Task: estimate the r2SCAN+rVV10 result for a short-circuited RuO2(100)/Hf0.5Zr0.5O2(001)/RuO2(100) capacitor with a polar Pca2_1 film and O-terminated electrodes (8 cation planes thick, ordered alloy, rutile RuO2 strained to fit the film, abrupt single-domain model, polarization counted from cubic fluorite, with 1 O added for each outermost cation at its top interface, polarized away from the top interface, at the interface that the polarization points toward) (remark: not checked against measurements; the film reconstructed here).
Answer: interfacial Zr–O contact density (Zr in the film, O in the electrode) 6.3 per nm², minimum distance between Zr in the film and O in the electrode 2.04 angstrom, average Zr(film)–O(electrode) contact distance 2.22 angstrom, interfacial Hf–Ru contact density (Hf in the film, Ru in the electrode) 6.3 per nm², minimum distance between Hf in the film and Ru in the electrode 2.68 angstrom and average Hf(film)–Ru(electrode) contact distance 3.22 angstrom